Y₂Sc₃In₂N₇ [R3m] was studied in PET-OMat-S (machine-learned potential), where its lowest zone-centre optic mode frequency (negative when imaginary) equals 59.96 1/cm.

Within r²SCAN+D3(BJ), Sc₂Br₄ICl [Cm] is found to have a lowest zone-centre optic mode frequency (negative when imaginary) of 51.72 1/cm.

YZnSn2 [P4/nmm] (-1% biaxial strain in the (001) plane) was studied in MACE-MPA-0 (machine-learned potential), where its lowest zone-centre optic mode frequency (negative when imaginary) equals 49.94 1/cm.

Within DFT-PBEsol, Au₂HgGeS₂Te₂ [C2] is found to have a lowest zone-centre optic mode frequency (negative when imaginary) of 25.05 1/cm.

Mg₂CdHgZnS₅ [Cm] was studied in DFT-r2SCAN, where its lowest zone-centre optic mode frequency (negative when imaginary) equals 30.77 1/cm, its one-third of the trace of the high-frequency dielectric tensor equals 5.127 and its long-wavelength refractive index n_∞ averaged over polarisation directions equals 2.264.

Nb5Fe [P4/mmm] (+1.6% biaxial strain in the (001) plane) was studied in DFT-HSE06, where its lowest zone-centre optic mode frequency (negative when imaginary) equals -26.55 1/cm.

Cd3SSeTe [Imm2] was studied in DFT-PBEsol, where its lowest zone-centre optic mode frequency (negative when imaginary) equals 34.15 1/cm, its average lattice thermal conductivity at room temperature equals 4.316 W m-1 K-1 and its average lattice thermal conductivity of the isotopically pure crystal at room temperature equals 4.383 W m-1 K-1.

Within DFT (LDA), S [Cmme] (at 4 GPa) is found to have a lowest zone-centre optic mode frequency (negative when imaginary) of 109.0 1/cm.

CsYCdBr₆ [P312] was studied in PBE0-1/3, where its lowest zone-centre optic mode frequency (negative when imaginary) equals 30.72 1/cm.

Cd6S5Se [P31m] was studied in DFT-r2SCAN, where its lowest zone-centre optic mode frequency (negative when imaginary) equals 40.59 1/cm, its average lattice thermal conductivity at room temperature equals 9.271 W m-1 K-1, its basal-plane (⊥ c) lattice thermal conductivity at room temperature equals 8.857 W m-1 K-1, its c-axis lattice thermal conductivity at room temperature equals 10.10 W m-1 K-1 and its average lattice thermal conductivity of the isotopically pure crystal at room temperature equals 9.520 W m-1 K-1.

ordered InP₀.₂Sb₀.₈ [R3m] (+3% biaxial strain in the (0001) plane, other dimensions held) was studied in DFT-PBEsol, where its lowest zone-centre optic mode frequency (negative when imaginary) equals 26.12 1/cm.

Li₂LaS₃ [P3̄m1] was studied in DFT-PBEsol, where its lowest zone-centre optic mode frequency (negative when imaginary) equals 29.11 1/cm.

Within DFT-PBEsol, Ag4Au2TaNbS8 [P-4m2] (-2% biaxial strain in the (001) plane) is found to have a lowest zone-centre optic mode frequency (negative when imaginary) of 10.90 1/cm.

Within DFT-PBEsol, Pb4STe3 [C2/m] is found to have a lowest zone-centre optic mode frequency (negative when imaginary) of 34.60 1/cm.

Ga2O3 [Pbcn] (+1% uniaxial strain along [001]) was studied in MACE-MPA-0 (machine-learned potential), where its lowest zone-centre optic mode frequency (negative when imaginary) equals 127.5 1/cm.

Within MACE-MPA-0 (machine-learned potential), WTaC2 [Pmm2] is found to have a lowest zone-centre optic mode frequency (negative when imaginary) of 122.2 1/cm.

CaReF6 [R-3m] (on the lattice of SrReF6) was studied in DFT-r2SCAN, where its lowest zone-centre optic mode frequency (negative when imaginary) equals 78.75 1/cm.

HfZr₄WN₆ [P3m1] was studied in PET-MAD-S 1.6 (machine-learned potential), where its lowest zone-centre optic mode frequency (negative when imaginary) equals 64.47 1/cm.

TiInSeS [R3m] was studied in DFT-PBEsol, where its lowest zone-centre optic mode frequency (negative when imaginary) equals 10.38 1/cm.

Within PET-OMat-S (machine-learned potential), Pd₂CuZn [C2/m] is found to have a lowest zone-centre optic mode frequency (negative when imaginary) of 119.2 1/cm.

Within DFT-PBEsol, PbHg₃Te₄ [P4̄3m] is found to have a lowest zone-centre optic mode frequency (negative when imaginary) of 10.44 1/cm.

RbKAg2Se2 [P4mm] was studied in DFT-PBEsol, where its lowest zone-centre optic mode frequency (negative when imaginary) equals 36.48 1/cm.

BaMoO4 [I41/amd] was studied in PET-OMat-S (machine-learned potential), where its lowest zone-centre optic mode frequency (negative when imaginary) equals 57.77 1/cm, its average lattice thermal conductivity at room temperature equals 2.605 W m-1 K-1, its basal-plane (⊥ c) lattice thermal conductivity at room temperature equals 1.967 W m-1 K-1, its c-axis lattice thermal conductivity at room temperature equals 3.882 W m-1 K-1 and its average lattice thermal conductivity of the isotopically pure crystal at room temperature equals 2.621 W m-1 K-1.

LaY₂In₃ [P4/mmm] was studied in DFT-HSE06, where its lowest zone-centre optic mode frequency (negative when imaginary) equals 68.38 1/cm.

Within DFT-PBEsol, Ti₃Pd₅ [P4/mmm] (+3% biaxial strain in the (001) plane) is found to have a lowest zone-centre optic mode frequency (negative when imaginary) of 53.77 1/cm.

Mg₈In [I4/mmm] was studied in DFT-PBEsol, where its lowest zone-centre optic mode frequency (negative when imaginary) equals 93.12 1/cm.

Within DFT-r2SCAN, MgZn₂PBr₃ [Pm] (on the lattice of CdZn2PBr3) is found to have a lowest zone-centre optic mode frequency (negative when imaginary) of 45.17 1/cm, a one-third of the trace of the high-frequency dielectric tensor of 4.146 and a long-wavelength refractive index n_∞ averaged over polarisation directions of 2.036.

Y₂RhGa₃ [Cm] was studied in PET-OMAD-S (machine-learned potential), where its lowest zone-centre optic mode frequency (negative when imaginary) equals 78.45 1/cm.

Within DFT-HSE06, BaY2O4 [Fd-3m] is found to have a lowest zone-centre optic mode frequency (negative when imaginary) of 112.0 1/cm.

Within PET-OMat-S (machine-learned potential), Ba3Sb2O8 [R-3m] (+2.4% biaxial strain in the (0001) plane) is found to have a lowest zone-centre optic mode frequency (negative when imaginary) of -78.28 1/cm.

Within DFT-PBEsol, Sr₂Hf₃O₈ [C2/m] (at 4.5 GPa) is found to have a lowest zone-centre optic mode frequency (negative when imaginary) of 86.18 1/cm, a one-third of the trace of the high-frequency dielectric tensor of 3.874 and a long-wavelength refractive index n_∞ averaged over polarisation directions of 1.968.

Within DFT-HSE06, RbKHgP [P6₃mc] is found to have a lowest zone-centre optic mode frequency (negative when imaginary) of -89.67 1/cm.